Formula  Symmetry  System  Functional  Remark  Result
Fe₂Co₄AlGe  P4/mmm, No. 123  double counting: fixed, kelvin: 600  r2SCAN+DMFT at 600 K with a fixed double counting  -  smaller of the magnetic-ion shares of the valence and conduction band edge states in DMFT, taken as 0 when no gap exists or a wide band sets it 0.00 %
YCo  R-3m  -  r²SCAN  not an altermagnet  transport spin polarization for the optimal current direction 0.00 %; largest altermagnetic band splitting 0.00 eV; average altermagnetic spin splitting 0.000 eV
NiAuTe  Pnma, No. 62  -  r2SCAN+rVV10  -  mean atomic volume 18.4 Å^3/atom
Lu2Co3NiTl2  Pmm2  -  r²SCAN  -  computed VBM–CBM gap 0.00 eV
NiIrO₄  P-42₁m, No. 113  -  r2SCAN+U  -  mean atomic volume 10.1 Å^3/atom
NaCu₂VO₄ (101) surface  I-42m, No. 121  -  r2SCAN+U+rVV10  -  surface energy σ 0.69 J/m2
V(AsO₄)F  C2/c, No. 15  -  r2SCAN+U+rVV10  -  heat of formation -1.99 eV per atom
CuAgBi  P1, No. 1  -  r2SCAN+rVV10  -  mean atomic volume 21.3 Å^3/atom